Simulation summary

[transition-state theory on r²SCAN+rVV10] a single Au adatom on Cu(110) (remark: this method missed its lab check on barriers; the prefactor is assumed, and may be tenfold off): rate per path of exchange with a surface atom (25 °C) = 1.3e+06 s⁻¹, rate per path of exchange with a surface atom (100 °C) = 2.1e+07 s⁻¹, rate per path of exchange with a surface atom (250 °C) = 5.2e+08 s⁻¹, rate per path of exchange with a surface atom (400 °C) = 3.1e+09 s⁻¹